{"formula": "tetragonal BeGeP2", "sg": "I-42d, No. 122", "xc": "AMSET without the carriers' screening of phonons (r2SCAN's bands fitted to HSE06's, with spin-orbit coupling)", "p-type carrier mobility at 600 K computed with AMSET [cm2/V·s]": 152, "maximum p-type power factor at 600 K from AMSET [μW/(cm K²)]": 62.2, "S (AMSET, p = 10¹⁹ cm⁻³, T = 600 K) [μV/K]": 420, "peak p-type ZT at 600 K with an assumed lattice thermal conductivity": 1.52, "hole mobility μ_h at 600 K along the second-highest-mobility axis (AMSET) [cm2/V·s]": 155, "intrinsic hole–polar-phonon scattering rate at 600 K [per ps]": 22.5}
{"formula": "tetragonal AlAg2BS4", "sg": "I-4, No. 82", "xc": "AMSET without the carriers' screening of phonons (r2SCAN's bands fitted to HSE06's, with spin-orbit coupling)", "p-type carrier mobility at 600 K computed with AMSET [cm2/V·s]": 6, "maximum p-type power factor at 600 K from AMSET [μW/(cm K²)]": 10.5, "S (AMSET, p = 10¹⁹ cm⁻³, T = 600 K) [μV/K]": 513, "peak p-type ZT at 600 K with an assumed lattice thermal conductivity": 0.46, "hole mobility μ_h at 600 K along the second-highest-mobility axis (AMSET) [cm2/V·s]": 7, "intrinsic hole–polar-phonon scattering rate at 600 K [per ps]": 200.9}
{"formula": "tetragonal SnAu4O4", "sg": "P42/n, No. 86", "xc": "AMSET without the carriers' screening of phonons (r2SCAN's bands fitted to HSE06's, with spin-orbit coupling)", "p-type carrier mobility at 600 K computed with AMSET [cm2/V·s]": 4, "maximum p-type power factor at 600 K from AMSET [μW/(cm K²)]": 7.5, "S (AMSET, p = 10¹⁹ cm⁻³, T = 600 K) [μV/K]": 517, "peak p-type ZT at 600 K with an assumed lattice thermal conductivity": 0.37, "hole mobility μ_h at 600 K along the second-highest-mobility axis (AMSET) [cm2/V·s]": 5, "intrinsic hole–polar-phonon scattering rate at 600 K [per ps]": 140.4}
{"formula": "tetragonal ordered Mg0.4Hg0.2Zn0.4Se", "sg": "I-4m2, No. 119", "xc": "AMSET without the carriers' screening of phonons (r2SCAN's bands fitted to HSE06's, with spin-orbit coupling)", "p-type carrier mobility at 600 K computed with AMSET [cm2/V·s]": 4, "maximum p-type power factor at 600 K from AMSET [μW/(cm K²)]": 5.3, "S (AMSET, p = 10¹⁹ cm⁻³, T = 600 K) [μV/K]": 449, "peak p-type ZT at 600 K with an assumed lattice thermal conductivity": 0.26, "hole mobility μ_h at 600 K along the second-highest-mobility axis (AMSET) [cm2/V·s]": 6, "intrinsic hole–polar-phonon scattering rate at 600 K [per ps]": 379.7}